HSE predicts that CsC2O2 (space group C2/m) (ε_[010] = +1.2%, uniaxial) has a theoretical Eg of 4.23 eV.